HfSiGe2O8 (Cmm2)
functional: r2SCAN
conduction-band effective mass: 0.36 m0

Mg2CuGaSe4 (I-42m)
functional: HLE17
conduction-band effective mass: 0.22 m0

AgAu2TeSe3Br (Cm)
functional: TASK
remark: doubtful
conduction-band effective mass: 0.47 m0

KPbIrH6 (P3m1)
functional: PBEsol+SOC
conduction-band effective mass: 0.99 m0

YSeI (Pmmn)
functional: r2SCAN+D3(BJ)
remark: doubtful
conduction-band effective mass: 0.65 m0

CuAgZnSiSe4 (I-4)
functional: PBEsol
remark: doubtful: the gap is so narrow that the bands may be inverted
conduction-band effective mass: 0.06 m0

Na2PdPtP2S8 (Fmmm)
functional: HSE06
conduction-band effective mass: 0.55 m0

Li2CaMgBr4Cl2 (P1)
functional: EV93
remark: doubtful
conduction-band effective mass: 1.28 m0

ScInAlN3 (P3m1)
functional: r2SCAN
conduction-band effective mass: 0.57 m0

LiTiPtGa (F-43m)
functional: MS-B86bl
conduction-band effective mass: 0.82 m0

CsAgO2 (C2/c)
functional: HSEsol+SOC
remark: doubtful
conduction-band effective mass: 1.90 m0

LaSb2O4Br (P4/mmm)
functional: PBEsol
conduction-band effective mass: 0.24 m0